With hybrid DFT (HSE06), we obtain for a sheet of SnGeO4 a calculated min. direct gap of 4.865 eV.
With PET-OMat-S (machine-learned potential), we obtain for Sc1 Si3 in Pm-3m, No. 221 a Voigt–Reuss–Hill shear modulus of 27.97 GPa, a modulus of elasticity (Hill average) of 74.45 GPa, an elastic stiffness constant C$_{11}$ of 95.79 GPa, an elastic stiffness constant C$_{12}$ of 62.20 GPa, an elastic stiffness constant C$_{44}$ of 39.36 GPa and a ν$_H$ of 0.331.